- α-cristobalite SiO<sub>2</sub>(101) slab with single (Q3) silanols at a coverage of 4.9 nm⁻², C atom (bonded to 3 H and C; one of 6 alike) of intact adsorbed Al(OiPr)3, coverage 0.61 per nm²: r²SCAN ΔSCF on r²SCAN+rVV10 geometries (remark: not checked against measurements) core-level C 1s binding-energy shift (relative to C bonded to 3 H and C in gaseous Al(OiPr)3) -0.49 eV, initial-state part of the C 1s shift (relative to C bonded to 3 H and C in gaseous Al(OiPr)3) 0.13 eV, final-state (screening) part of the C 1s shift (relative to C bonded to 3 H and C in gaseous Al(OiPr)3) -0.62 eV